Formula, Symmetry, Case, Functional, Remark, Result
Pd7PbSb2, "Fmmm, orthorhombic", -, PBEsol, doubtful: it relaxed to a cell whose proportions differ from the given one's by over 8%, lowest zone-centre optic mode frequency (negative when imaginary) 60.35 1/cm; reflectance R at λ = 589 nm 60.58 %; index of refraction at 589 nm 2.413; k (589 nm) 3.583; index of refraction at 193 nm 1.328; k (193 nm) 1.728
Sr2Ta2O7, "C2/m, monoclinic", -, SevenNet-0 (machine-learned potential), -, lowest zone-centre optic mode frequency (negative when imaginary) 74.56 1/cm
Ba2PtCuAl4, "Amm2, orthorhombic", -, r²SCAN, -, lowest zone-centre optic mode frequency (negative when imaginary) 55.08 1/cm
BaHgSi, "P6_3/mmc, hexagonal", -, LDA, -, lowest zone-centre optic mode frequency (negative when imaginary) 58.16 1/cm
LiBiO3, R3c, -, PBEsol, -, lowest zone-centre optic mode frequency (negative when imaginary) 153.3 1/cm
Pd2CuSn, Fm-3m, -, SevenNet-0 (machine-learned potential), -, lowest zone-centre optic mode frequency (negative when imaginary) 77.02 1/cm
CsAsH4, "C2, monoclinic", -, PET-OMat-S (machine-learned potential), doubtful: it relaxed to a cell whose proportions differ from the given one's by over 8%, lowest zone-centre optic mode frequency (negative when imaginary) -171.1 1/cm
C6H3F3, "C2/c, monoclinic", at 6 GPa, rVV10, -, lowest zone-centre optic mode frequency (negative when imaginary) 56.25 1/cm
Cu2CrGeSe4, "Pmn2_1, orthorhombic", -, MACE-MPA-0 (machine-learned potential), -, lowest zone-centre optic mode frequency (negative when imaginary) 27.50 1/cm
C10H18Br2N4S2Sn, P-1, at 1.5 GPa, r2SCAN+D3(BJ), "doubtful: the cells may differ in a second way, such as a distortion that only some of them made, so their differences needn't come from the stated change", lowest zone-centre optic mode frequency (negative when imaginary) -93.35 1/cm
IrRhGe4, "P4/mmm, tetragonal", -, PET-OMat-S (machine-learned potential), -, lowest zone-centre optic mode frequency (negative when imaginary) 87.53 1/cm
TiNiGe4, "F222, orthorhombic", -, MACE-MPA-0 (machine-learned potential), -, lowest zone-centre optic mode frequency (negative when imaginary) -50.86 1/cm
VIr4Pd3, "I4/mmm, tetragonal", -, PET-OMat-S (machine-learned potential), -, lowest zone-centre optic mode frequency (negative when imaginary) 87.47 1/cm
CdHgZn2Te4, "Pm, monoclinic", -, SevenNet-l3i5+D3(BJ) (machine-learned potential), -, lowest zone-centre optic mode frequency (negative when imaginary) 17.16 1/cm
MgSc2SiSe6, "R-3, rhombohedral", -, SevenNet-0 (machine-learned potential), -, lowest zone-centre optic mode frequency (negative when imaginary) 77.73 1/cm
CoNb2O6, "P4_2/mnm, tetragonal", -, CHGNet 0.3.0 (machine-learned potential), -, lowest zone-centre optic mode frequency (negative when imaginary) -92.01 1/cm